Si3N4 (amorphous, 4.3 F and 4.3 NH per nm² of surface), reaction Ru(tmm)(CO)3 → Ru(tmm)(CO)2* + CO (Ru(tmm)(CO)3 = tricarbonyl(trimethylenemethane)ruthenium), 1.16 nm² cell, gas at 10 Pa
functional: transition-state theory on optB88-vdW//r²SCAN+rVV10
remark: r2SCAN+rVV10 missed its lab check on sticking probabilities; its edge-sharing tetrahedra may be unusually reactive; one patch of a glass that a learned potential made; the slab has a lower form; with estimated vibrations
log10(net TOF / s⁻¹) at 150 °C, without competing reactions: -12.7
log10(net TOF / s⁻¹) at 250 °C, without competing reactions: -10.2
log10(net TOF / s⁻¹) at 350 °C, without competing reactions: -8.5
log10(net TOF / s⁻¹) at 450 °C, without competing reactions: -7.3

bare Ru(0001) slab, reaction HfCp(NMe2)3 → Hf(C5H5)(NMe2)2* + NMe2* (HfCp(NMe2)3 = (cyclopentadienyl)tris(dimethylamido)hafnium) at a full inhibitor layer of butylphosphonic acid (bound by BuPO3H2 → PC4H10O3* + ½ H2; 5.7 per nm²), less one molecule per cell,, 1.57 nm² cell, gas at 10 Pa
functional: transition-state theory on optB88-vdW//r²SCAN+rVV10
remark: not checked against measurements; a surface atom is drawn up, over an unknown barrier; from a constrained structure, not a true saddle; its electronic state is in doubt; the final products' energy is unknown; the reference layer relaxed to a lower form; with estimated vibrations
log10(net TOF / s⁻¹) at 150 °C, without competing reactions: -85.3
log10(net TOF / s⁻¹) at 250 °C, without competing reactions: -70.3
log10(net TOF / s⁻¹) at 350 °C, without competing reactions: -60.1

bare W(110), reaction Mo(CO)6 → Mo(CO)5* + CO* at a full inhibitor layer of pyridine (bound by pyridine → C5H4N* + ½ H2; 4.7 per nm²), less one molecule per cell,, 1.48 nm² cell, gas at 10 Pa
functional: transition-state theory on r²SCAN+rVV10
remark: not checked against measurements; from a constrained structure, not a true saddle; other bonds change too; the inhibitors move aside, over an unknown barrier; the top may be a constrained point on the way into the layer; with estimated vibrations
log10(net TOF / s⁻¹) at 150 °C, without competing reactions: 3.6
log10(net TOF / s⁻¹) at 250 °C, without competing reactions: 2.5
log10(net TOF / s⁻¹) at 350 °C, without competing reactions: 1.7

methylated amorphous SiO2 with 2.8 Si-CH3/nm² and 1.4 OH/nm² (model of SiOCH), reaction Mo(C6H6)2 → Mo(C6H6)* + C6H6, 1.45 nm² cell, gas at 10 Pa
functional: transition-state theory on HSE06-D3(BJ)//r²SCAN+rVV10
remark: r2SCAN+rVV10 missed its lab check on sticking probabilities; a lower path may exist; a structure isn't fully relaxed; an upper limit; from a constrained structure, not a true saddle; one patch of a glass that a learned potential made; the slab may have a lower form; with estimated vibrations
log10(net TOF / s⁻¹) at 150 °C, without competing reactions: -20.8
log10(net TOF / s⁻¹) at 250 °C, without competing reactions: -16.3
log10(net TOF / s⁻¹) at 350 °C, without competing reactions: -13.2
log10(net TOF / s⁻¹) at 450 °C, without competing reactions: -10.9

amorphous HfO2 with 6.7 OH per nm², reaction O-[C4H12NSi]* + Hf(MeCp)2Me2 → O-Hf(MeCp)2Me* + [C4H12NSi]Me (Hf(MeCp)2Me2 = dimethylbis(methylcyclopentadienyl)hafnium) at a full inhibitor layer of bis(dimethylamino)dimethylsilane (bound by SiMe2(NMe2)2 + H* → SiC4H12N* + C2H7N; 1.7 per nm²), 1.19 nm² cell, gas at 10 Pa
functional: transition-state theory on rev-vdW-DF2//r²SCAN+rVV10
remark: not checked against measurements; crowded by its periodic images; from a constrained structure, not a true saddle; one patch of a glass that a learned potential made; other bonds change too; the final products' energy is unknown; with estimated vibrations
log10(net TOF / s⁻¹) at 150 °C, without competing reactions: -41.0
log10(net TOF / s⁻¹) at 250 °C, without competing reactions: -33.8
log10(net TOF / s⁻¹) at 350 °C, without competing reactions: -28.9

bare Mo(110) slab, reaction Ta(NtBu)(NMe2)3 → Ta(NtBu)(NMe2)2* + NMe2* (Ta(NtBu)(NMe2)3 = (tert-butylimido)tris(dimethylamido)tantalum), 1.12 nm² cell, gas at 10 Pa
functional: transition-state theory on optB88-vdW//r²SCAN+rVV10
remark: r2SCAN+rVV10 missed its lab check on sticking probabilities; the product can fall back, so it assumes a further step that takes 1 s
log10(net TOF / s⁻¹) at 150 °C, without competing reactions: 4.1
log10(net TOF / s⁻¹) at 250 °C, without competing reactions: 3.9
log10(net TOF / s⁻¹) at 350 °C, without competing reactions: 3.6
log10(net TOF / s⁻¹) at 450 °C, without competing reactions: 3.3

clean (100)-oriented TiN surface, reaction [C6H6N]* + Mo(C6H6)2 → [C6H6N]Mo(C6H6)* + C6H6 at a full inhibitor layer of aniline (bound by aniline → C6H6N* + ½ H2; 4.5 per nm²), 1.78 nm² cell, gas at 10 Pa
functional: transition-state theory on optB88-vdW//r²SCAN+rVV10
remark: not checked against measurements; a structure isn't fully relaxed; from a constrained structure, not a true saddle; the final products' energy is unknown; with estimated vibrations
log10(net TOF / s⁻¹) at 150 °C, without competing reactions: -60.6
log10(net TOF / s⁻¹) at 250 °C, without competing reactions: -49.0
log10(net TOF / s⁻¹) at 350 °C, without competing reactions: -41.1